First-principles data

m-hafnia, substitutional indium on the hafnium site complexed with substitutional titanium on the hafnium site, charge 0, spin 1/2, about C1 symmetry, nucleus: Hf with 7 O at 2.04 to 2.21 Å, 2.21 Å from the atom with the most spin
functional: HSE06
remark: hardly checked against measurements for such a metal; a lower, rearranged state exists; the isotropic part lacks core polarization
isotropic ¹⁷⁷Hf hyperfine coupling a: -15.1 MHz
axial ¹⁷⁷Hf hyperfine coupling b (A∥ = a + 2b): -0.67 MHz